DFT results

monoclinic CdAs2 (space group P21/c) / HSE06 / calculated minimum direct band gap: 0.64 eV / calculated band gap including spin-orbit coupling: 0.62 eV / calculated minimum direct band gap with spin-orbit coupling: 0.62 eV; vs expt.: CdAs2 (I4122): band gap 1.0 eV (approximate value, crystalline)
rhombohedral Y2SiTe (space group R-3m) / r2SCAN+rVV10 / 4d orbital population per Y atom (occupied states): 2.0 / centre of gravity of the occupied Y 4d states with respect to the Fermi energy: -2.34 eV / 3p orbital population per Si atom (occupied states): 3.3 / centre of gravity of the occupied Si 3p states with respect to the Fermi energy: -1.28 eV / 5s orbital population per Te atom (occupied states): 1.7 / centre of gravity of the occupied Te 5s states with respect to the Fermi energy: -11.70 eV
tetragonal Zn2Pd3Ti (space group P4/mmm) / r²SCAN / reflectance at 450 nm: 51 % / reflectance at 550 nm: 53 % / reflectance at 633 nm: 58 % / reflectance at 650 nm: 59 %
monoclinic HfAgGeO5 (space group C2/c) / r²SCAN / antiferromagnetic ordering temperature: 7.3 K / mean-field ordering temperature: 22 K / Weiss temperature θW: -19 K
monoclinic Sr2SiS8O28 (space group P21/c) / r²SCAN / formation energy: -1.73 eV per atom
monoclinic CuAg6F8 (space group C2/m) / r²SCAN / electron effective mass m*: 0.48 m0
SmPd2Al3 (space group P6/mmm) / r²SCAN / bandwidth of hyperbolic dispersion: 0.00 eV / mean imaginary part of the interband dielectric function from 800 to 2500 nm: 19
Ni4IrSn (space group C2/m) / r²SCAN / magnetic moment: 0.00 μB/atom
monoclinic Ni2S (space group C2/c) / r²SCAN / bandwidth of hyperbolic dispersion: 0.00 eV / mean imaginary part of the interband dielectric function from 800 to 2500 nm: 29
monoclinic Na3P3O6N3H3·H2O (space group C2) / r2SCAN + SOC / spin-orbit-induced spin splitting in the valence band: 0.00 meV / conduction-band spin splitting: 0.00 meV
rhombohedral ZrHo3K3Se8 (space group R-3m) / r2SCAN+rVV10 / cell volume per atom: 29.2 A^3/atom
SrIrZn2Ga (space group P4/mmm) / r²SCAN / 4p orbital population per Ga atom (occupied states): 2.8 / centre of gravity of the occupied Ga 4p states with respect to the Fermi energy: -3.05 eV
Sc2Ir5AlSi2 (space group P4/mbm) / r²SCAN / formation energy: -1.01 eV per atom
orthorhombic Mo3VTa4 (space group Pmmm) / r²SCAN / bulk modulus K: 212 GPa
Tl2UTe2O8 (space group P-1) / r²SCAN / second-order elastic constant C45: 4.2 GPa / second-order elastic constant C46: 1.1 GPa / second-order elastic constant C56: 2.0 GPa
triclinic V6Cu7O19 (space group P-1) / r2SCAN+U / average net Bader charge per Cu atom: 0.93 e / average net Bader charge per V atom: 2.30 e / average net Bader charge per O atom: -1.07 e